Calculated properties

At the DFT-LDA level, MnCrV2 (P4/mmm) shows an elastic constant C13 of 149.0 GPa, an elastic constant C33 of 522.2 GPa, an elastic constant C44 of 79.77 GPa, a Poisson's ratio (Hill average) of 0.319, a longitudinal speed of sound in a polycrystal of 7.445 km/s and a transverse speed of sound in a polycrystal of 3.838 km/s.
At the r²SCAN level, ordered Ge0.125Si0.875 (R-3m) shows an energy of formation of 0.01 eV per atom.
According to rev-vdW-DF2, CO2-III (Cmce) (under uniaxial strain of +1.2% in the [100] direction) has a hole mass (harmonic mean over directions) of 2.939 m_e, an energy relative to the unstrained cell of -0.091 meV/atom and a uniaxial stress, positive in tension of 0.154 GPa.
According to MVS, MgFePd6 (P4/mmm) (+1% biaxial strain in the (001) plane) has a calculated band gap of 0.00 eV.
According to SCAN, Al4Au2Pd (R-3m) (remark: doubtful: it includes the strain energy of another functional's geometry) has an energy of formation of -0.66 eV per atom.
According to HSE12s, In3AlRh2Cu2Fe4Hf4 (Fmm2) (+1% equibiaxial strain in (001), other strain components zero) has a calculated band gap of 0.00 eV.
At the GGA-PBEsol level, CsCl-type CoSi (Pm-3m) (AFM, alternating (001) planes) shows a calculated band gap of 0.00 eV.
According to GGA-PBEsol, InCuNi2 (P4/mmm) (remark: without LO-TO splitting) has a top optical phonon of 250 cm⁻¹.